Calculated properties

PET-OMAD-S (machine-learned potential) gives CsCuS (space group #194) a lowest zone-center optical phonon frequency (negative if imaginary) of 52.61 1/cm. DSH predicts that CaPtH2 (space group #166) has a calculated minimum direct energy gap of 1.579 eV. PBEsol gives LaPo (space group Fm-3m) (remark: doubtful) a V/N of 35 Å³ per atom. r2SCAN gives RbCdP (space group #187) a calculated Eg of 0.5 eV. AM05 gives Cd3Be3S2Se4 (space group #156) a formation enthalpy of -0.6 eV/atom. LDA predicts that RbBrF2 (space group #194) (+2% biaxial strain in the (0001) plane) has an E_strain of 1.097 meV per atom and a ⟨σ∥⟩ (tension positive) of 0.361 GPa. PBEsol gives Ti2AlO (space group #194) a V/N of 13 Å³ per atom. HSE06 gives NbIrCu4 (space group #216) (remark: doubtful: the average over energy may be far from the value at the Fermi level itself, and can even change the other way) a density of states N(E) averaged over approximately EF ± 0.2 eV of 0.064 states/eV per atom.